RPBE//r²SCAN+rVV10 run on NH2/NH-terminated β-Si3N4(0001) (6.0 NH2 nm⁻², 6.0 NH nm⁻²), reaction N-H* + SiH3(NSi2H6) → N-SiH2(NSi2H6)* + H2 (first ligand exchange), surface cell area 1.50 nm² (remark: r2SCAN+rVV10 missed its lab check on barriers) finished: activation barrier (from the adsorbed state) = 1.42 eV, transition-state energy (relative to the separated reactants) = 1.80 eV, reverse barrier (from the adsorbed products) = 1.52 eV